Calculated properties

Crystal  Space group  Case  Method  Remark  Result  lab value
a-Si3N4 surface bearing 4.3 NH2 groups and 4.3 NH groups per nm²  -  reaction Ru(dmbd)(CO)3 → RuC9H10O3(NH2)* (in which the surface's Si-N bond parts, with what it took from the surface in brackets; Ru(dmbd)(CO)3 = tricarbonyl(2,3-dimethylbutadiene)ruthenium), cell footprint 1.16 nm², gas pressure set to 10 Pa  transition-state theory on HSE06-D3(BJ)//r²SCAN+rVV10  r2SCAN+rVV10 missed its lab check on sticking probabilities; its edge-sharing tetrahedra may be unusually reactive; one patch of a glass that a learned potential made; the slab has a lower form; with estimated vibrations  log10(k/s⁻¹) from the adsorbed state at 250 °C -6.5  -
[Bi(C3H4N2)(H2O)7]³⁺ in aqueous solution  -  dodecahedral, singlet, ligand bound by 1 ring N, protonated at ring N; ligand, in any protonation state: pyrazole  B3LYP-D4/C-PCM with 12 explicit outer waters  -  avg. d(Bi–N_ring) 2.470 angstrom; mean bismuth–oxygen distance for inner-sphere water ligands 2.557 angstrom; number of H-bonds donated by the solute to the outer waters 14; no. of H-bonds accepted from outer H₂O 4  -
diamond cubic Si  Fd-3m  Se on Si's site  r²SCAN with HSE06 band edges  -  transition level ε(2+/+) measured from the VBM 0.44 eV; transition level ε(2+/+) measured down from the CBM 0.70 eV; transition level ε(+/0) measured from the VBM 0.84 eV; donor ionization energy (+/0) 0.30 eV  Si (Fd-3m): defect level below the conduction band = 306.7 meV (for Se, double donor, 0/+, isolated, ground state 1s(A1)), defect level below the conduction band = 306.63 meV (for Se, double donor, 0/+, isolated substitutional, 1s(A1) ground state, absorption or photoconductivity), defect level below the conduction band = 306.63 meV (for Se, neutral substitutional donor, ground state 1s(A1), photothermal ionisation spectroscopy), defect level below the conduction band = 0.3 eV (for Se, donor, neutral substitutional Se (B-center), DLTS)
gaseous MoClBr3⁻  -  quartet, anion of: tribromochloromolybdenum  r²SCAN-D4//ωB97X-D3(BJ)  the doublet is spin-contaminated, so the true gap may differ much  Eel(doublet) − Eel(quartet) 0.51 eV  -
hydroxylated monoclinic HfO2(-111), with 2.3 terminal OH and 2.3 bridging OH per nm²  -  C atom (in C10H24MoN3; bonded to 3 H and C; 2.3 Å above the adsorbate-free surface's top heavy atom; one of 3 alike) of the adsorbed product of the step O-H* + Mo(NtBu)2(NMe2)2 → O-Mo(NtBu)2(NMe2)* + HNMe2, coverage 0.76 per nm²  r²SCAN+rVV10  the product may have lower forms  C–H bond length 1.09 angstrom; interatomic distance between bonded C atoms 1.53 angstrom  -
cyclo[CH(SiCl2)CHCHCHCH]/TaSi2(10-12) adsorption system (Si-terminated surface)  -  -  rev-vdW-DF2  this method missed its lab check  formation energy w.r.t. HCl(g) + SiH4(g) + CH4(g) + H2(g) 2.48 eV  -
Gd,Si-codoped polar orthorhombic (Pca2_1) ZrO2 with Gd on 12.5% and Si on 6.25% of the cation sites and compensating vacancies on 3.12% of the O sites  -  no applied stress, random alloy modelled by one Zr26Gd4Si2O62 SQS, single-domain, axis convention: 1 the longest axis, 3 parallel to P on the fluorite-referenced branch  DFT-PBEsol  not checked against measurements; the polar phase is strongly distorted  elastic stiffness constant C44 53 GPa; elastic stiffness constant C55 55 GPa; elastic stiffness constant C66 81 GPa  -
aqueous cleavage of the Si-O bond of Si(OH)-O at a corner of the cage Si4O6, whose other corners bear H (a cluster model of SiO2) by OH⁻  -  explicit solvation by 3 further H2O, 1 mol dm⁻³ etchant, by an associative mechanism  LC-ωPBE-D3(BJ)/SMD//B3LYP-D4  this method missed its lab check  largest free energy barrier at 25 °C measured from the reactants or any preceding minimum 63.3 kJ/mol; log10(k_Eyring/s⁻¹) per bond at 25 °C with 1 mol/L etchant 1.7  -
free pair of neutral neon and tungsten atoms  -  pair energy minus the sum of the isolated-atom energies, lowest state found  scalar-relativistic ωB97M-V  not checked against measurements; lacks spin-orbit coupling, which matters here  energy relative to the separated atoms at R = 0.8 Å 195.6 eV; energy relative to the separated atoms at R = 0.9 Å 121.1 eV; energy relative to the separated atoms at R = 1 Å 77.36 eV; energy relative to the separated atoms at R = 1.1 Å 50.25 eV; energy relative to the separated atoms at R = 1.2 Å 33.08 eV; energy relative to the separated atoms at R = 1.3 Å 21.52 eV  -
IrAl  #221  interstitial O diffusion, exposed to O2 at 1 bar, extrapolated from infinite dilution, ignoring compound formation  r²SCAN + harmonic transition-state theory  not checked against measurements; the real crystal is probably full of vacancies, unlike this ideal one  log₁₀[Φ/(atoms m⁻¹ s⁻¹)] at 100 °C -0.1; log₁₀[Φ/(atoms m⁻¹ s⁻¹)] at 400 °C 7.8; log₁₀[Φ/(atoms m⁻¹ s⁻¹)] at 800 °C 11.6  -
Si-Si bond oxidation by H2O2 in water (silicon cluster model Si(SiH3)(OH)2-SiH3)  -  reactants plus 3 explicit H2O, etchant conc. 1 M, multistep oxidative route  ωB97M-V/SMD//B3LYP-D4  this method missed its lab check  largest free energy barrier at 25 °C measured from the reactants or any preceding minimum 86.6 kJ/mol; log10(k_Eyring/s⁻¹) per bond at 25 °C with 1 mol/L etchant -2.4; base-10 logarithm of the second-order rate constant per bond in L/(mol·s) from the Eyring equation at 25 °C and infinite dilution -2.4  -
hydroxylated monoclinic ZrO2(-111) with a bridging OH coverage of 4.5 per nm²  -  etch step *Zr + *OH + HF(g) → *Zr-F + H2O(g) (HF turning OH into H2O), 1.33 nm² slab cell  RPBE//r²SCAN+rVV10  not checked against measurements; no saddle was found; the barrier from the intact adsorbed state is unknown  overall energy barrier, desorption included (largest energy rise from any state to any later state) 0.63 eV  -
the aqueous cleavage of the Si-N bond of SiH(NH2)2-NHSiH3 (a cluster model of hydrogen-rich nitride or polysilazane) by acid hydrolysis with H3O⁺  -  3 further explicit waters, etchant at 1 mol/L, an alternative to the lowest path found, associative path  LC-ωPBE-D3(BJ)/SMD//B3LYP-D4  this method missed its lab check; ωB97M-V's Si-N barriers are far below those from measured etch rates  largest free energy barrier at 25 °C measured from the reactants or any preceding minimum 70.3 kJ/mol  -
gas-phase dissociation TiCpCl2⁺ → TiCpCl + Cl⁺  -  -  ωB97M-V//ωB97X-D3(BJ)  not checked against measurements  dissociation energy at 0 K 9.46 eV  -
amorphous In-Ga-Zn oxide (In:Ga:Zn = 1:1:4)  -  O atom (of a hydroxyl; neighbours Zn at 2.02 Å (which has 4 O), Zn at 2.14 Å (3 O), In at 2.16 Å (5 O); H at 0.984 Å; 0.98 Å from the defect) at interstitial H (charge -1; as a hydroxyl; nearest metals Ga at 2.5 Å, Zn at 2.6 Å, Zn at 2.6 Å, In at 2.6 Å and Zn at 2.7 Å)  HSE06 ΔSCF on r²SCAN geometries  a learned potential made the glass; it may ionize in a larger cell; metals trap two of the electrons, and in HSE06 such forms are almost never as stable as charge +1; without the cell's charged background, about 0.2 eV higher per unit of positive charge  O 1s core-level shift (CLS) from the mean O binding energy in the pristine film 1.20 eV  -
acid hydrolysis of the Si–Br bond in SiH2(SiH3)–Br (a cluster model of halogen-etched silicon) by H3O⁺ in aqueous solution  -  explicit solvation by 3 further H2O, 1 mol dm⁻³ etchant, by an associative mechanism  LC-ωPBE-D3(BJ)/SMD//B3LYP-D4  this method missed its lab check; probably too high, as the hydronium must stay beside the bond  ΔG of the reactant complex vs. separated reactants (25 °C) 35.8 kJ/mol; ΔGIM relative to the sum of the isolated reactants (adduct intermediate, T = 25 °C) 48.6 kJ/mol; Gibbs energy of the Si–Br cleavage/H-transfer transition state TS2 at 25 °C relative to the reactants at infinite separation 56.4 kJ/mol; Gibbs free energy of the product complex relative to the separated reactants at 25 °C 52.2 kJ/mol  -
a-Ga-Zn-O (cation ratio Ga:Zn = 1:5)  -  Zn atom (bonded to 4 O at 1.88 to 2.07 Å), defect-free, melt-quenched sample 2  HSE06 on r²SCAN geometries  such values missed their lab check; a learned potential made the glass  ⁶⁷Zn quadrupolar coupling constant C_Q -16.9 MHz  -
Ge-Ge bond oxidation by aqueous peracetic acid (Ge cluster model GeH2(GeH3)-GeH3)  -  single-step oxidation in 1 M etchant, 3 extra water molecules treated explicitly  PBE0-D3(BJ)/SMD//B3LYP-D4  this method missed its lab check; the change with temperature is unreliable; B3LYP-D4 and ωB97M-V disagree, so the saddle may be misplaced; ωB97M-V's barriers for Ge and SiGe are far above those from measured etch rates  log10(k_Eyring/s⁻¹) per bond at 80 °C with 1 mol/L etchant -8.4  -
unsupported 8-cation-layer Hf0.5Zr0.5O2 (112) slab cleaved from the tetragonal P42/nmc phase  -  layered order with alternate Hf and Zr planes, 3.6 × 3.6 × 5.2 Å reference cell for indices, -1.5% biaxial lattice strain, no surface passivation  r²SCAN+rVV10  not checked against measurements  mean Bader charge of the cations in cation layer 7 from the higher-vacuum-level face 2.64 e; mean Bader charge of the cations in cation layer 8 from the higher-vacuum-level face 2.60 e  -
4H-silicon carbide  -  Si-site Tc (Tc_Si), at a hexagonal (h) Si lattice site, total spin moment 1 μB in the 0 charge state and 0 μB in the -1 charge state  DFT-r2SCAN  this method missed its lab check  acceptor ionization energy (0/-) 2.04 eV; transition level ε(0/-) measured down from the CBM 0.57 eV  -
bare Cu(111)  -  pivalic acid adsorbed, 0.88 nm² cell  r²SCAN+rVV10  -  shortest O–Cu distance between the molecule and the surface (O in the molecule, Cu in the surface) 2.08 angstrom; total Bader charge of the adsorbed molecule -0.04 e  -
amorphous In-Ga-Zn-O (In:Ga:Zn = 3:1:2)  -  O atom (bonded to 2 In and 1 Ga; 3.57 Å from the defect) at an O vacancy holding one H (charge +1; as H on metal; the missing O was bonded to 4 In; nearest metals In at 2.0 Å, In at 2.3 Å, In at 2.4 Å, In at 2.4 Å and In at 3.4 Å)  DFT-r2SCAN  not checked against measurements; a learned potential made the glass; the structure isn't a minimum in HSE06; includes a lasting rearrangement of the glass; without the cell's charged background, about 0.2 eV higher per unit of positive charge; with the core hole its sign may differ  initial-state O 1s core-level binding energy shift relative to the O average in the defect-free film -0.03 eV; initial-state oxygen 1s core-electron binding energy minus that of the same atom without the defect 0.34 eV  -
gas-phase dissociation SiMe2(NHtBu) → SiMe(NHtBu) + CH3  -  -  r²SCAN-D4//ωB97X-D3(BJ)  not checked against measurements  bond dissociation energy D_0 2.09 eV  -
amorphous In-Ga-Zn-O (In:Ga:Zn = 1:3:2)  -  O atom (bonded to 1 In, 1 Ga and 1 Zn; 3.58 Å from the defect) at interstitial H (charge +1; as a hydroxyl; nearest metals Zn at 2.4 Å, Zn at 2.5 Å, In at 2.6 Å, Zn at 2.7 Å and Zn at 3.0 Å)  LAK on r²SCAN geometries  such values missed their lab check; a learned potential made the glass  C_Q(¹⁷O) 3.81 MHz  -
α-Ti  P63/mmc  Ag on Ti's site next to a vacancy of Ti, in the lowest form on its migration path  RPBE  -  solute local moment 0.0 μB; defect-induced change in total magnetic moment 0.0 μB  -
neutral Ti–O bond hydrolysis in TiF3–OTi(OH)3 (TiO2 cluster model) in water  -  hydrolysis in pure water, 3 additional explicit water molecules  PBE0-D3(BJ)/SMD//B3LYP-D4  this method missed its lab check; includes the metal's uptake of water; the metal may hold too few waters; forms with a further bridge, which can be much lower, were left out  ΔG of the reactant complex vs. separated reactants (25 °C) -32.4 kJ/mol; ΔG(separated reactants → TS) at 25 °C for Ti–O rupture 20.1 kJ/mol; Gibbs free energy of the product complex relative to the separated reactants at 25 °C 5.8 kJ/mol  -
bulk solid LaF3  P-3c1  etch reaction LaF3(s) + CH4(g) → LaF2(CH3)(g) + HF(g)  ωB97M-V//r²SCAN+rVV10  only r2SCAN+rVV10 has a lab check's verdict  ΔE_overall per atom removed 7.57 eV  -
α-cristobalite SiO2(101) with 4.9 single Si-OH groups per nm²  -  reaction O-Ru(C5H5)* + H2 → O-RuH* + CpH (co-reactant's ligand exchange; following O-H* + RuCp2 → O-Ru(C5H5)* + CpH; the grafted Ru is bonded to one O and one OH of the surface), in-plane supercell area 1.63 nm²  rev-vdW-DF2//r²SCAN+rVV10  not checked against measurements  adsorption energy before reaction (negative if bound) -0.35 eV; reaction energy from separated reactants to separated products 3.01 eV; reaction energy for the lowest-energy site found, between separated reactants and separated products 2.99 eV; product-complex energy relative to the separated reactants (products adsorbed, not yet desorbed) 0.14 eV; energy required to desorb the gaseous product 2.87 eV  -
gas-phase ion-pair formation e⁻ + BeMe2 → BeMe⁺ + CH3⁻ + e⁻  -  -  CCSD(T)//ωB97X-D3(BJ)  not checked against measurements  thermodynamic threshold (T = 0 K) 11.80 eV  -
gas-phase dissociation CH2SiMe3⁺ (rearranged) → SiMe3 + CH2⁺  -  parent molecule: trimethylsilylmethyl radical  ωB97M-V//ωB97X-D3(BJ)  not checked against measurements  dissociation energy at 0 K 8.36 eV  -
α-AlF3(01-12) with one added AlF3 unit  -  ligand transfer F* + AlCl(CH3)2 → Cl* + AlF(CH3)2, which hands Cl to the added Al atom (originally bonded to 5 F), 1.92 nm² cell  transition-state theory on RPBE//r²SCAN+rVV10  r2SCAN+rVV10 missed its lab check on barriers; a higher saddle may lie on the way; a more strongly bound state lies off this path; the barrier may be largely the molecule's release from another site; the products lie above the transition state  log10(k/s⁻¹) from the adsorbed state at 150 °C 1.8; log10(k/s⁻¹) from the adsorbed state at 250 °C 4.2; log10(k/s⁻¹) from the adsorbed state at 350 °C 5.8  -
free pair of neutral helium and scandium atoms  -  energies in the center-of-mass system, collision at zero impact parameter, lowest state found  scalar-relativistic Hartree-Fock  not checked against measurements  r_min at 1000 eV 0.2068 angstrom; r_min at 3000 eV 0.1055 angstrom  -